Simulation summary

Cu3Mg4Hg4Ga3Te14 (C222, #21) was studied in r²SCAN, where its shear modulus G equals 17 GPa and its modulus of elasticity equals 46 GPa.

Mg2Ta2V2O9 (P-3c1, #165) was studied in r²SCAN, where its atomic volume equals 10.9 Å³ per atom.

HgZn2Te3 (Cmc2_1, #36) was studied in AMSET (on r2SCAN's bands), where its electron mobility (μ_e) in the PD equals 876.2 cm2/V·s and its hole drift mobility in the photodiode equals 56.1 cm2/V·s.

Within HSE, RbSnBi (Pnma, #62) is found to have a theoretical min. direct gap of 1.66 eV and a theoretical band-gap energy (incl. SOC) of 1.35 eV.

Ti4Sn5O18 (P321) was studied in r²SCAN, where its total magnetic moment per atom equals 0.00 μB/atom.

Within HSE, sulvanite-type Cu3VTe4 (P-43m) is found to have a theoretical min. direct gap of 1.34 eV.

Within r2SCAN+rVV10, In5AsSe9 (P6_3cm, #185) is found to have an atomic volume of 25.4 Å³ per atom.

LaHBr2 (R3m, #160) was studied in vdW-DF-cx, where its heat of formation equals -1.65 eV/atom.